Within DFT (PBEsol), a single Sb adatom at a B step (with a triangular microfacet) of Al(111) (remark: not checked against measurements) is found to have an E_ads at the step foot (vs. free atom, negative = bound) of -3.842 eV.